Q: What does MACE-MPA-0 (machine-learned potential) give for a neutral calcium vacancy (V_Ca) (4-fold site) in Au2BaCa2 in Cmc2_1 (supercell size: 30 atoms, reference: pure elements)?
A: The defect formation energy is 1.12 eV.

Q: What does HISS give for a neutral selenium vacancy (V_Se) (next to 3 In and 1 Sn) in GeIn4Se8Sn in R3m (supercell size: 28 atoms)?
A: The density of states within about 0.4 eV of the Fermi level is 0.014 states/eV per atom.

Task: estimate the optB88-vdW result for the (010) surface of In2B2As3Sb in Cm (5.6 Å film).
Answer: density of states within about 0.2 eV of the Fermi level 0.216 states/eV per atom

Task: estimate the PBEsol result for Ge6NbTi2 in C222.
Answer: lowest optical phonon at the zone centre (negative if imaginary) 98.41 cm⁻¹

Q: What does r2SCAN+SOC give for the (100) surface of Zr2Pt2Ga in C2/c (17.7 Å film)?
A: The density of states within about 0.2 eV of the Fermi level is 0.731 states/eV per atom.

Q: What does r2SCAN give for AlAs5Ga4 in I-4m2?
A: The lattice constant a is 4.011 Å and the lattice constant c is 28.32 Å.

Q: What does PBEsol give for a phosphorus dopant on a selenium site (P_Se) (site 1 of 3) in Mo3Se6Te2W in Cm (1 out of 12) (remark: doubtful: it includes the strain energy of another functional's geometry)?
A: The substitution energy is 1.10 eV.

Task: estimate the vdW-DF-C09 result for Br4I4LaSc3 in Cm.
Answer: energy of formation -1.85 eV/atom